Simulation summary

* MgSn(BO<sub>3</sub>)<sub>2</sub> (space group R-3, rhombohedral): r2SCAN+rVV10 mass density 4.56 g/cm³, E<sub>compound</sub> − E<sub>competing</sub> phases -30 meV/atom, cohesive energy 6.07 eV atom⁻¹
* Sc<sub>2</sub>Mn<sub>3</sub>Fe (space group Cmcm, orthorhombic): r2SCAN meta-GGA mass density 5.38 g/cm³, E<sub>compound</sub> − E<sub>competing</sub> phases 70 meV/atom, cohesive energy 3.81 eV atom⁻¹, N(E<sub>F</sub>) 0.53 per eV per atom